First-principles data

1. rhombohedral ScBi2FeO6 in R3: r2SCAN net magnetization 0.5 μB per atom
2. orthorhombic Co2Pt3PdSi3 in Amm2, under uniaxial strain of +2.25% in the [100] direction, other dimensions fixed: PBEsol net magnetization 0.2 μB per atom
3. monoclinic VPtTe4 in P2/m, (001) plane strained biaxially by +2.4%, remaining dimensions unchanged: PBEsol net magnetization 0.3 μB per atom
4. HfTiV2O8 in Cm, +2.4% biaxial strain in the (010) plane: PBEsol net magnetization 0.2 μB per atom
5. trigonal MnNiP2 in P-3m1: PBE net magnetization 0.4 μB per atom
6. FeCo2Te4 in C2/m: WC net magnetization 0.2 μB per atom
7. hexagonal ScMn6Sn6 in P6/mmm, ferromagnetic (0001) sheets with alternating magnetization: optB86b-vdW net magnetization 0.0 μB per atom
8. tetragonal GdCo9Ge2 in I4_1/amd: PBE+U net magnetization 0.2 μB per atom